Relaxed structures from a DFT study of the gas-phase reaction Ru(cyclo[CHCHCHCHN])(EtCp) + Si(OH)3(Si(OH)3) → Ru(Si(OH)3)(EtCp) + Si(OH)3(cyclo[NCHCHCHCH]); second reactant: a molecular model of an oxygen vacancy, surface modeled: silica

They can include metastable forms and fragments. Learned potentials proposed many of the starting structures.

A free molecule (7 C, 12 H, 3 O, 1 Ru and 1 Si atoms, singlet), relaxed in ωB97X-D3(BJ):
24
pbc="F F F"
Ru -0.728 -1.112 -0.283
C 0.443 2.433 -0.056
H 1.21 3.22 0.009
H -0.539 2.93 -0.117
H 0.615 1.881 -0.992
C 0.53 1.493 1.143
H 0.413 2.071 2.077
H 1.53 1.033 1.178
C -0.495 0.391 1.141
C -1.872 0.479 0.689
H -2.32 1.332 0.18
C -2.518 -0.74 0.975
H -3.546 -0.996 0.718
C -1.562 -1.62 1.61
H -1.76 -2.634 1.957
C -0.338 -0.904 1.765
H 0.565 -1.271 2.251
O -0.068 -0.608 -2.312
H -0.034 0.304 -2.619
Si 1.263 -1.325 -1.405
O 2.453 -0.178 -1.315
H 3.234 -0.375 -1.845
O 1.989 -2.478 -2.354
H 1.533 -3.324 -2.397

A free molecule (4 C, 7 H, 1 N, 3 O and 1 Si atoms, singlet), relaxed in ωB97X-D3(BJ):
16
pbc="F F F"
O -1.918 1.463 0.793
H -2.326 2.333 0.743
Si -0.308 1.392 0.559
O 0.63 1.594 1.884
H 0.595 0.907 2.558
O 0.091 2.596 -0.467
H 1.01 2.877 -0.495
N -0.03 -0.214 -0.039
C -0.92 -0.99 -0.764
H -1.942 -0.65 -0.915
C -0.283 -2.138 -1.164
H -0.729 -2.948 -1.741
C 1.062 -2.07 -0.674
H 1.845 -2.817 -0.806
C 1.186 -0.884 0.004
H 2.037 -0.449 0.524

The products' complex (11 C, 19 H, 1 N, 6 O, 1 Ru and 2 Si atoms, singlet), relaxed in ωB97X-D3(BJ):
40
pbc="F F F"
Ru 0.821 -0.913 0.085
C -0.263 0.304 -3.287
H -0.246 1.117 -4.029
H -0.964 -0.463 -3.652
H -0.668 0.696 -2.341
C 1.136 -0.275 -3.083
H 1.849 0.532 -2.845
H 1.493 -0.732 -4.023
C 1.209 -1.31 -1.992
C 0.127 -2.129 -1.516
H -0.891 -2.132 -1.896
C 0.637 -2.992 -0.482
H 0.064 -3.739 0.063
C 2.035 -2.719 -0.35
H 2.706 -3.191 0.368
C 2.393 -1.715 -1.288
H 3.387 -1.289 -1.424
C 2.005 0.721 0.599
H 2.926 0.792 0.023
C 1.866 0.226 1.956
H 2.607 -0.327 2.531
C 0.745 0.865 2.502
H 0.372 0.818 3.525
N 0.128 1.631 1.588
C 0.755 1.354 0.33
H 0.522 2.012 -0.504
O -2.236 -2.296 0.275
H -3.007 -2.469 0.826
Si -1.425 -0.88 0.68
O -2.352 0.331 -0.065
H -3.287 0.102 -0.127
O -1.929 -0.65 2.299
H -1.418 -1.184 2.916
Si -1.245 2.719 1.855
O -2.147 2.008 2.993
H -2.247 1.042 2.857
O -0.749 4.151 2.455
H -0.697 4.876 1.825
O -1.878 2.979 0.383
H -2.138 2.131 -0.033

The reactants' complex (11 C, 19 H, 1 N, 6 O, 1 Ru and 2 Si atoms, singlet), relaxed in ωB97X-D3(BJ):
40
pbc="F F F"
Ru 0.91 -1.522 0.281
C -0.385 0.047 -2.951
H -0.256 0.398 -3.987
H -1.407 0.307 -2.633
H 0.314 0.601 -2.307
C -0.135 -1.456 -2.853
H 0.876 -1.698 -3.22
H -0.838 -1.992 -3.516
C -0.285 -2.017 -1.464
C -1.138 -1.529 -0.424
H -1.762 -0.638 -0.474
C -1.019 -2.398 0.71
H -1.543 -2.274 1.657
C -0.092 -3.432 0.376
H 0.22 -4.25 1.024
C 0.37 -3.191 -0.959
H 1.088 -3.8 -1.508
C 2.948 -0.794 -0.079
H 3.538 -1 -0.97
C 2.926 -1.544 1.136
H 3.496 -2.442 1.368
C 2.026 -0.864 2.003
H 1.766 -1.099 3.034
N 1.507 0.257 1.382
C 2.06 0.299 0.113
H 1.82 1.124 -0.556
O -2.827 1.512 -0.11
H -3.765 1.295 -0.075
Si -2.115 1.869 1.343
O -3.343 2.423 2.287
H -3.2 2.381 3.238
O -1.496 0.554 2.108
H -0.585 0.319 1.859
Si -0.36 3.292 0.801
O 0.12 2.895 -0.738
H -0.607 2.74 -1.352
O -0.842 4.856 0.919
H -0.153 5.529 0.918
O 0.94 3.087 1.771
H 1.225 2.158 1.847
